| Compound | Case | Method | Remark | Result |
|---|---|---|---|---|
| substrate-free Hf0.5Zr0.5O2 film with a thickness of 6 cation layers, cut parallel to the (100) plane of the polar Pca21 crystal | spontaneous polarization along c, Hf and Zr on alternating atomic planes, 2:1 F-for-O exchange, 2 O replaced per 26 Å² of each surface | PBEsol on r2SCAN+rVV10 geometries | not checked against measurements | surface energy γ (mean of both faces, relative to the crystal and free HF and H2O at 0 K) -1.02 J/m2; E_form referenced to monoclinic P21/c bulk and free molecular HF and H2O at 0 K -216.8 meV per cation; energy of the parent bulk crystal relative to the bulk monoclinic (P21/c) phase 55.2 meV per cation; reaction energy ΔEr of the pristine film with HF, releasing H2O, per O replaced by 2 F (negative if favourable) -2.045 eV; vacuum level on the side the polarization points toward minus that on the opposite side -0.09 eV |
| freestanding HfO2 membrane with (112) faces and 8 cation layers, derived from the tetragonal P42/nmc polymorph | indices based on a 3.6 × 3.6 × 5.2 Å unit cell, Cl substituted for 1 O per 36 Å² on each face, 2 Cl per O removed | one-shot HSE06 on r2SCAN+rVV10 orbitals and geometries | not checked against measurements; it may have no barrier to the lower form; only metastable | surface energy γ (mean of both faces, relative to the crystal and free HCl and H2O at 0 K) 0.45 J/m2; E_form referenced to monoclinic P21/c bulk and free molecular HCl and H2O at 0 K 282.0 meV per cation; reaction energy ΔEr of the pristine film with HCl, releasing H2O, per O replaced by 2 Cl (negative if favourable) -2.830 eV; ΔIP vs. bare film (bulk VBM reference, mean of both surfaces) 3.30 eV |
| substrate-free ZrO2 film with a thickness of 12 cation layers, cut parallel to the (001) plane of the polar Pca21 crystal | Ps along c, 1 × (F⁻ adsorbed on the + face, F replacing O on the − face) per cell of area 27 Å² | one-shot HSE06 on r2SCAN+rVV10 orbitals and geometries | not checked against measurements | surface energy γ (mean of both faces, relative to the crystal and free HF and H2O at 0 K) 0.96 J/m2; E_form referenced to monoclinic P21/c bulk and free molecular HF and H2O at 0 K 195.8 meV per cation; energy of the parent bulk crystal relative to the bulk monoclinic (P21/c) phase 62.4 meV per cation |